Simulation summary

AgIn3P2Te2 in P-4m2 was studied in r²SCAN+rVV10, where its electron eff. mass (ab plane) equals 0.058 m_0 and its electron effective mass m$_e$* along the c direction equals 0.082 m_0.
Within r²SCAN+rVV10, Cs$_3$AsSe$_4$ in Pnma is found to have a m$_e$*[010] of 0.60 m_0, an electron effective mass m$_e$* along the c direction of 2.4 m_0 and an electron effective mass m$_e$* along the a direction of 2.8 m_0.